Calculated properties

Within PBE, As1 Ba1 I1 Pb1 (Pmm2, No. 25) (remark: without LO-TO splitting) is found to have an ω_max(Γ) of 162 1/cm.
ordered Ge₀.₂Si₀.₈C (R3m, No. 160) was studied in SevenNet-l3i5+D3(BJ) (machine-learned potential) (remark: without LO-TO splitting), where its ω_max(Γ) equals 907 1/cm.